r2SCAN predicts that tetragonal Sr₂MgIrO₆ (space group No. 87) has an electron DOS mass m_de of 1.6 mₑ, an effective density of states in the conduction band at 300 K of 5e+19 per cm³, an energy of the next same-spin conduction band above the lowest conduction band of 0.48 eV, an effective hole mass of 2.6 mₑ, a m_h* (DOS) of 4.1 mₑ and an effective density of states at the valence band edge at 300 K of 2.1e+20 per cm³. r2SCAN predicts that tetragonal ScTi₃Rh₄ (space group No. 123) has a plasma frequency ω_p of 4.92 eV, a Fermi velocity v_F (rms) of 3.84 ×10⁵ m/s, an interconnect figure of merit ρλ of 8.37 ×10⁻¹⁶ Ω m², a minimum plasma frequency of 4.23 eV, a maximum plasma frequency of 6.08 eV and a ρλ product along the best axis of 5.44 ×10⁻¹⁶ Ω m². r2SCAN gives tetragonal Pd₂NbGa (space group No. 123) a bulk modulus of 189 GPa. r2SCAN predicts that orthorhombic Zr₃C (space group No. 71) has a product of resistivity and electron mean free path along the least favourable axis of 17.8 ×10⁻¹⁶ Ω m². r2SCAN gives tetragonal Zr₄In₂N (space group No. 141) a V_zz at the In nucleus of 7.25 ×10²¹ V/m², an electric field gradient asymmetry η at the indium nucleus of 0.93, a size of the In NMR quadrupolar coupling C_Q of 135 MHz, a highest In NQR frequency of 20.9 MHz, a V_zz at the N nucleus of 2.46 ×10²¹ V/m² and an electric field gradient asymmetry η at the nitrogen nucleus of 0.00. r2SCAN gives MgPt15Zn4 (space group P4/mmm) a V_zz at the Mg nucleus of 0.00 ×10²¹ V/m². r2SCAN gives hexagonal Ca₃CoGa₃Ge₂ (space group No. 189) a product of resistivity and electron mean free path along the least favourable axis of 40.9 ×10⁻¹⁶ Ω m². r2SCAN predicts that orthorhombic Sc₄ON (space group No. 74) has an electronic density of states at the Fermi level N(E_F) of 0.68 per eV per atom. r2SCAN+rVV10 predicts that orthorhombic lithium formate monohydrate (CH₃LiO₃) (space group No. 33) has a hull distance of 68 meV/atom, an atomisation energy per atom of 4.41 eV atom⁻¹ and a D_calc of 1.59 g cm⁻³. r2SCAN gives Ta6MoOs (space group I4/mmm) a product of resistivity and electron mean free path along the least favourable axis of 14.0 ×10⁻¹⁶ Ω m². r2SCAN predicts that tetragonal LaHf₂Rh₂ (space group No. 139) has an unscreened Drude plasma energy of 3.62 eV, a minimum Drude plasma frequency over polarization directions of 2.96 eV, a lowest plasmon energy of 12.80 eV, an α_s (opaque sample) of 45 %, a visible light transmittance of a 10 nm film of 26 % and a width of the energy range where the principal components of Re ε differ in sign of 0.00 eV. r2SCAN predicts that rhombohedral SrLa₂Co (space group No. 160) has an elastic stiffness C11 of 42.0 GPa, an elastic stiffness C12 of 27.8 GPa, an elastic stiffness C13 of 10.7 GPa, an elastic stiffness C33 of 28.6 GPa, an elastic stiffness C44 of 6.9 GPa and an elastic stiffness C14 of 0.7 GPa.